Simulation summary

compound	space group	system	theory	remark	lowest stable charge [e]
alpha-AlF₃	-	point defect Clᵢ	HSE06 hybrid DFT	a lower state may be missing; the guest may have taken a host atom's site; this method missed its lab check	-1
zinc-blende ZnSe	F-43m	interstitial Si	HSE06 hybrid DFT	a lower state may be missing; this method missed its lab check	0.00